DFT results

- amorphous InGaZnO₄ (a-InGaZnO₄), O atom (neighbours Ga at 1.94 Å (which has 5 O), In at 2.28 Å (6 O), In at 2.33 Å (5 O), Zn at 2.34 Å (5 O), In at 2.43 Å (6 O)), no defects, quench #6, broadening = 1 eV, energy calibrated to expt. ZnO peak: r²SCAN with half a core hole (remark: not checked against measurements; a learned potential made the glass) oxygen K-edge photoabsorption cross section at peak 1 of 3 0.96 Mb, σ_abs at O K-edge peak 2 of 3 1.01 Mb, σ_peak (O K-edge XAS, peak 3 of 3) 1.21 Mb
- RuAl [Pm-3m], antisite disorder, long-range order parameter S = 0.75, with 1 fully ordered and 0 fully disordered: DFT (PBEsol) atomic RMSD from ideal lattice sites 0.13 angstrom, largest principal strain against the perfect crystal at equal volume (in any cell, uncertain by up to 2 points) 0.4 %